Calculated properties

* MoRuHg [I4mm, no. 107], on the lattice of MoRuAu: DFT-r2SCAN lowest zone-center optical phonon frequency (negative if imaginary) 151.6 cm-1
* Cs$_{4}$Au$_{2}$SbAs [Amm2, no. 38]: DFT-PBEsol (remark: without LO-TO splitting) maximum zone-center phonon frequency (no LO-TO splitting) 207 cm-1